Computed values

[GGA-PBEsol] RbCdClBr2 in P21/m, no. 11 (remark: without LO-TO splitting): highest phonon wavenumber at q = 0 (without LO–TO splitting) = 252 cm⁻¹
[SevenNet-0 (machine-learned potential)] Cd2MgSe2Te in Immm, no. 71 (remark: without LO-TO splitting): highest phonon wavenumber at q = 0 (without LO–TO splitting) = 179 cm⁻¹
[SevenNet-l3i5 (machine-learned potential)] Cs2CuPbF6 in Fm-3m, no. 225 (remark: without LO-TO splitting): highest phonon wavenumber at q = 0 (without LO–TO splitting) = 387 cm⁻¹
[SevenNet-l3i5 (machine-learned potential)] TiRh7 in Fm-3m, no. 225 (remark: without LO-TO splitting): highest phonon wavenumber at q = 0 (without LO–TO splitting) = 242 cm⁻¹
[r²SCAN] Cu2ZrP2 in P-3m1, no. 164 (remark: without LO-TO splitting): highest phonon wavenumber at q = 0 (without LO–TO splitting) = 351 cm⁻¹
[GGA-PBEsol] CaAl2O4 in P21/m, +1.6% biaxial strain in the (001) plane, other dimensions held (remark: without LO-TO splitting): highest phonon wavenumber at q = 0 (without LO–TO splitting) = 688 cm⁻¹
[GGA-PBEsol] Zr6CuP2 in P-62m, no. 189 (remark: without LO-TO splitting): highest phonon wavenumber at q = 0 (without LO–TO splitting) = 309 cm⁻¹
[HSE] MoPt in Pmma, no. 51, under biaxial strain of -2.4% in the (010) plane (remark: without LO-TO splitting): highest phonon wavenumber at q = 0 (without LO–TO splitting) = 255 cm⁻¹